Computed values

Task: estimate the r2SCAN meta-GGA result for the (11-20) surface of RbNiBr3 (P63/mmc) (10.9 Å film) (remark: not the ground state).
Answer: CBM depth below vacuum 4.6 eV

Q: What does PET-MAD-S 1.6 (machine-learned potential) give for AuSn$_5$P$_4$ (I4/mmm, no. 139)?
A: The average volume per atom is 22 Å3/atom.

Task: estimate the HSE06 hybrid DFT result for Mo$_3$GaB$_3$ (Imm2, no. 44).
Answer: theoretical energy band gap 0.0 eV

Task: estimate the DFT (PBEsol) result for a (001)-oriented surface of Ta$_2$Mo (P4/nmm, no. 129) (film 9.8 angstroms in thickness).
Answer: DOS within ~0.2 eV of E$_F$ 1.120 states/eV per atom

Q: What does HSE06 hybrid DFT give for Zn replacing Cu ($\mathrm{Zn_{Cu}}$) (next to 4 Al and 10 Cu) in Ru$_2$Cu$_7$Al$_3$ (P3m1, no. 156) (doped with 3.57% zinc)?
A: The DOS within ~0.4 eV of E$_F$ is 0.327 states/eV per atom.

Q: What does DFT (PBEsol) give for a neutral Pd-on-Zn antisite (4-fold site) in Ba2PdZn3Ga4 (P-4m2) (30-atom cell)?
A: The DOS within ~0.4 eV of E$_F$ is 0.501 states/eV per atom.

Task: estimate the r2SCAN meta-GGA result for ordered KNaZn$_{0.5}$Cd$_{1.5}$BiSb (Cm, no. 8).
Answer: heat of formation -0.4 eV/atom

Q: What does optB88-vdW give for NaLuS$_2$ (I4$_1$/amd, no. 141)?
A: The theoretical energy band gap is 2.0 eV.

Task: estimate the DFT (PBEsol) result for Li$_3$CeAs$_2$ (P-3m1, no. 164).
Answer: maximum site-projected spin moment 0.820 μB, DOS within ~0.4 eV of E$_F$ 1.594 states/eV per atom and spin polarization near the Fermi level 69.14 %

Q: What does r2SCAN meta-GGA give for Cr2Ru4BeSn (P4/mmm)?
A: The theoretical energy band gap is 0.0 eV.

Task: estimate the DFT (PBEsol) result for a (010)-oriented surface of La$_2$OS$_2$ (Cmc2$_1$, no. 36) (film 7.6 angstroms in thickness).
Answer: VBM depth below vacuum 4.8 eV

Task: estimate the HSE06 hybrid DFT result for Ta$_3$WCo$_6$ (P1, no. 1) (remark: doubtful: it includes the strain energy of another functional's geometry).
Answer: energy relative to the composition-weighted average of Ta$_2$Co$_3$ and W$_2$Co$_3$ in their Fdd2 forms -6.213 meV/atom